Calculations on TiSiC2 [No. 115] ((110) in-plane biaxial strain of -1%) with PBEsol yield a strain normal to the (110) plane of 1.238 %. With GW (G0W0 from PBE), we obtain for antifluorite dilithium telluride (+2.4% strain along the [111] axis, no transverse cell relaxation) a calculated band gap of 3.71 eV. With PBE0@PBE, we obtain for ZrSiC2 [No. 160] (at 10 gigapascals) a calculated band gap of 2.38 eV. Calculations on B2 TiRu [No. 221] (biaxially strained by +3% in the (110) plane, cell otherwise fixed) with PBEsol yield a density of states within about 0.2 eV of the Fermi level of 0.257 states/eV per atom, a mean Fermi velocity of 6.847 10⁵ m/s, a Drude plasma energy (mean over directions) of 4.525 eV, a resistivity times mean free path, ρλ (mean over directions) of 16.51 10⁻¹⁶ Ω m², an energy relative to the unstrained cell of 39.25 meV/atom and a mean in-plane stress, positive in tension of 13.85 GPa. Calculations on potassium copper phosphide (KCuP) [No. 194] with PBEsol yield a volume of 22.1 Å³/atom. Calculations on HfTaCN [P3m1] with WC yield a density of states within about 0.2 eV of the Fermi level of 0.194 states/eV per atom and a mean Fermi velocity of 5.077 10⁵ m/s. With PBEsol, we obtain for antifluorite disodium selenide [No. 225] (+1.5% axial strain in the [001] direction) an energy relative to the unstrained cell of 0.652 meV/atom and a uniaxial stress, positive in tension of 0.583 GPa. Calculations on GaBNP [No. 156] ((0001) in-plane biaxial strain of +1.5%) with HSE06@PBE yield a calculated smallest direct gap of 1.269 eV.